At the r²SCAN+rVV10 level, molybdenum(100) (Im-3m)/strontium oxide (100) (Fm-3m) shows a d_min (film–substrate) of 2.23 angstrom and a dipole potential step across the interface of 3.02 eV.
At the r²SCAN+rVV10 level, zinc(10-10) (P6_3/mmc)/KInTe2(110) (I4/mcm) shows a d_min (film–substrate) of 2.90 angstrom and a dipole potential step across the interface of 1.48 eV.
At the r²SCAN+rVV10 level, P6/mmm TiB2(0001) on I4/mmm Ba4As2O(001) shows a d_min (film–substrate) of 2.19 angstrom and a dipole potential step across the interface of 3.14 eV.
At the r²SCAN+rVV10 level, Nb3Te(110) (Pm-3n)/calcium pyrotantalate (110) (Fd-3m) shows a d_min (film–substrate) of 1.92 angstrom and a dipole potential step across the interface of 0.0444 eV.